{"compound": "La2GeMoO8", "space_group": "I-4", "method": "r2SCAN+D3(BJ)", "heat of formation [eV per atom]": -2.90}
{"compound": "AuCuIn4", "space_group": "P4/mmm", "system": "+1% equibiaxial strain in (110), other strain components zero", "method": "r2SCAN", "average nearest-neighbour interatomic distance [angstrom]": 2.777, "shortest Au–neighbor distance in the first coordination shell [angstrom]": 2.856, "longest Au–X distance (X = first-shell neighbor) [angstrom]": 2.856}
{"compound": "Nb2AlSb3", "space_group": "P-4m2", "method": "rSCAN", "atomic volume [Å3/atom]": 20.4}
{"compound": "MgCdZnTeSe2", "space_group": "Pm", "method": "LDA", "remark": "doubtful: it includes the strain energy of another functional's geometry", "energy relative to the composition-weighted average of MgCdZnTe3 and MgCdZnSe3 in their R3m forms [meV per atom]": 12.04}
{"compound": "thortveitite (Sc2Si2O7)", "method": "r2SCAN", "shortest O–neighbor distance in the first coordination shell [angstrom]": 1.610, "longest O–X distance (X = first-shell neighbor) [angstrom]": 1.632}
{"compound": "TiRu3", "space_group": "P63/mmc", "system": "on the lattice of MoRu3", "method": "r2SCAN", "remark": "doubtful", "electronic DOS in a window of about ±0.2 eV centered on the Fermi energy [states/eV per atom]": 1.210}
{"compound": "Pt3Zn", "space_group": "P-6m2", "method": "HSE06", "electronic DOS in a window of about ±0.2 eV centered on the Fermi energy [states/eV per atom]": 0.622, "average band velocity magnitude at E_F [10⁵ m/s]": 6.124}
{"compound": "BaCu4P2", "space_group": "R-3m", "method": "MACE-MPA-0 (machine-learned potential)", "bulk modulus K [GPa]": 83}
{"compound": "CaFeRuGe2", "space_group": "I-4m2", "method": "PBEsol", "bulk modulus K [GPa]": 112}
{"compound": "Ga2SbBi", "space_group": "I-42d", "method": "r2SCAN", "lowest zone-centre optic mode frequency (negative when imaginary) [cm^-1]": 44.13}
{"compound": "ZrCuSn", "space_group": "P6_3mc", "system": "+1.5% biaxial strain parallel to (0001)", "method": "PBEsol", "atomic volume [Å3/atom]": 18.6}
{"compound": "HgZn4STe4", "space_group": "I-4", "method": "MACE-MPA-0 (machine-learned potential)", "C44 [GPa]": 27.62, "Poisson's ratio ν_H in the Hill approximation": 0.306, "longitudinal sound speed in the polycrystalline material [km s⁻¹]": 3.481, "speed of sound (shear waves, polycrystal) [km s⁻¹]": 1.841, "Debye temperature from elastic constants [K]": 199.8}